Computed values

Formula & Symmetry & System & Method & Remark & Heat of formation [eV per atom] & experiment \\
\hline
Sn2N & I41/amd & - & PBE+D3(BJ) & - & 0.4 & - \\
GaP & P4/mmm & - & PBEsol & - & 0.2 & GaP (cubic, F-43m): formation enthalpy = -102 kJ/mol \\
W3MoO12 & Pmm2 & - & PBEsol & doubtful: it includes the strain energy of another functional's geometry & -2.2 & - \\
Sc2F3Cl3 & P-6m2 & - & PET-MAD-S 1.6 (machine-learned potential) & - & -2.7 & - \\
SnBiSbS4 & R3m & - & rev-vdW-DF2 & - & -0.2 & - \\
MnNiPt2O6 & Pbam & - & PBE+U & - & -1.2 & - \\
BaZrS3 & P63/mmc & - & SevenNet-0 (machine-learned potential) & - & -1.8 & - \\
Nb3AsP2 & Cm & Cm ordering, 50% unlike pairs & PET-OMAD-S (machine-learned potential) & - & -1.0 & - \\
GaAl2P3 & Cm & - & PBE & - & -0.6 & - \\
WTi2VSe8 & Cmm2 & - & WC & doubtful: it includes the strain energy of another functional's geometry & -0.7 & - \\
P2Se & I41/amd & - & PET-OMAD-S (machine-learned potential) & - & 0.1 & - \\
NbRuIrCo & Pmmm & - & LDA & - & -0.4 & - \\
NaCuInS3 & Imm2 & - & PBE+D3(BJ) & doubtful: it includes the strain energy of another functional's geometry & -0.5 & - \\
Al3Sn & I4/mmm & - & PBEsol & - & 0.1 & - \\
BNO4 & I-4 & - & LDA & - & -1.1 & - \\
CdZnSeTe & P3m1 & - & PBEsol & - & -0.4 & - \\
GaAl6Sb7 & R3m & - & PBE+D3 & doubtful: it includes the strain energy of another functional's geometry & -0.2 & - \\
SrCa3Mn2O8 & P4mm & - & PBE+U & - & -2.7 & - \\
IrNi3Si8 & P4/mmm & - & TPSS & doubtful: it includes the strain energy of another functional's geometry & -0.4 & - \\
In2GaAlSe6 & P-6m2 & - & PBE & - & -0.5 & - \\
CoNi2As3 & Cmc21 & - & PBE & - & -0.3 & - \\
CoPd & P4/mmm & spins ferromagnetic & PBE & - & 0.1 & - \\
Ag2InSb & P4/mmm & - & PET-OMat-S (machine-learned potential) & - & 0.1 & - \\
ReMn2Si & Fm-3m & - & PET-OMat-S (machine-learned potential) & - & -0.2 & - \\
NbMoN2 & P-6m2 & - & LDA & doubtful: it includes the strain energy of another functional's geometry & -1.0 & - \\
Ni3GeSi & Cmcm & - & LDA & doubtful: it includes the strain energy of another functional's geometry & -0.4 & - \\
Cu2Ga2SSe3 & C2 & - & PBEsol & doubtful: it includes the strain energy of another functional's geometry & -0.5 & - \\
pyrochlore AgTaO3 & - & - & r2SCAN & - & -2.2 & - \\
MoFeCuZn & P4mm & - & PBEsol & - & 0.1 & - \\
MgHgSbBr & R3m & - & PET-OMat-S (machine-learned potential) & - & -0.4 & - \\
Sc6InN7 & Immm & - & LDA & doubtful: it includes the strain energy of another functional's geometry & -2.0 & - \\
NaAuRe2O8 & I-4 & - & PBEsol & - & -1.4 & - \\